Computed values

NbNI (P4/nmm, no. 129)
functional: DFT-HSE06
calculated electronic band gap: 0.00 eV

ScMnGa (P4₁22, no. 91)
functional: DFT-r2SCAN
ΔE_f: -0.46 eV atom⁻¹

KLi4I5 (I-4)
functional: DFT-r2SCAN
magnetic moment per atom: 0.00 μB/atom

MnCrI₅ (I-4, no. 82)
functional: r²SCAN+U
largest site-resolved magnetic moment: 4.51 μB
magnetization: 0.37 T
absolute spin polarisation at the Fermi level: 100 %
energetic preference for ferromagnetism over the lowest-lying alternative ordering: 32 meV per magnetic atom

CsSrI3 (Cmcm)
functional: rev-vdW-DF2
ΔE_f: -1.71 eV atom⁻¹

AsNF₈ (P1, no. 1)
functional: r²SCAN+D4
magnetic moment per atom: 0.00 μB/atom

NaFeAlF₇ (Imma, no. 74)
functional: r²SCAN+U
largest site-resolved magnetic moment: 4.10 μB
magnetization: 0.00 T
energetic preference for ferromagnetism over the lowest-lying alternative ordering: -38 meV per magnetic atom

Fe₂MnGa (Fm-3m, no. 225)
functional: DFT-PBE
D_calc: 8.54 g/cm³
ΔE vs. competing phases: 43 meV atom⁻¹
cohesive energy: 4.16 eV atom⁻¹
DOS at the Fermi level: 0.22 per eV per atom

Na₄UO₅ (I4/m, no. 87)
functional: DFT-HSE06
calculated electronic band gap: 4.10 eV

RbK₂Ag₃As₂ (R-3m, no. 166)
functional: r²SCAN+rVV10
ΔE_f: -0.43 eV atom⁻¹

BiFeO₄ (I4₁md, no. 109)
functional: r²SCAN+U
largest site-resolved magnetic moment: 3.99 μB
magnetization: 0.00 T
energetic preference for ferromagnetism over the lowest-lying alternative ordering: -104 meV per magnetic atom

MnO2 (P2/m)
functional: r²SCAN+U
calculated minimum direct band gap: 1.41 eV
expt.: MnO2 (pyrolusite, P42/mnm): band gap = 0.25 eV

BeMnO₂ (I-42d, no. 122)
functional: PBE+U
largest site-resolved magnetic moment: 4.02 μB
magnetization: 0.00 T
energetic preference for ferromagnetism over the lowest-lying alternative ordering: -169 meV per magnetic atom

Ag₂VO₄ (C2/m, no. 12)
functional: DFT-HSE06
calculated electronic band gap: 1.04 eV

ErRh2In (Fm-3m)
functional: DFT-PBE
ΔE_f: -0.77 eV atom⁻¹

Re₂CuSnSb₄ (I-42m, no. 121)
functional: DFT-r2SCAN
ΔE_f: 0.72 eV atom⁻¹